DFT results

DFT (PBEsol) predicts that the tin zirconium titanium oxide Sn2ZrTiO6 (#107) has an energy of formation of -2.4 eV per atom.
hybrid DFT (HSE06) predicts that a (010)-oriented surface of scandium manganese palladium germanide Sc3Mn2PdGe3 (#38) (22.5 Å slab) (remark: not the ground state) has a density of states within about 0.2 eV of the Fermi level of 0.298 states/eV per atom, a spin polarisation near the Fermi level of 17.89 % and a largest spin moment on one atom of 4.130 μB.
AM05 predicts that intermetallic V3Cr5 (#229) has a theoretical band gap of 0.0 eV.
DFT (r2SCAN) predicts that ordered Sn1.5Si1.5N4 (#44) has a mean electron mass of 0.26 electron masses.
hybrid DFT (HSE06) predicts that a neutral O vacancy (site 4 of 5) in Pb2Ti4O9F2 (C2/m) (34-atom cell, from the pure elements) (remark: doubtful: it includes the strain energy of another functional's geometry) has a defect formation energy of 5.6 eV.
vdW-DF-cx predicts that intermetallic Mn2CoAl (#216) (remark: doubtful: the moment doesn't fit the electron count, so bands are partly filled on this k-mesh) has a theoretical gap between filled and empty levels of 0.000 eV.
PBEsol+DMFT predicts that intermetallic Mo3Co (#223) has a theoretical band gap of 0.0 eV.
DFT (r2SCAN) predicts that In4Hf2SnO12 (P1) has a density of 8.036 g/cm³, a mean distance to the nearest neighbour of 2.077 Å, a lattice constant a of 6.196 Å, a lattice constant b of 6.256 Å, a lattice constant c of 6.298 Å and a mean distance from Sn to its 6 nearest neighbours of 2.102 Å.